Simulation summary

compound  symmetry  case  functional  remark  heat of formation [eV per atom]
hexagonal Sc2YAlO6  P-6m2, no. 187  -  MACE-MPA-0+D3(BJ) (machine-learned potential)  -  -3.41
CuGe2  I4/mcm  started as I4/mcm  GGA-PBE  doubtful: it includes the strain energy of another functional's geometry  0.17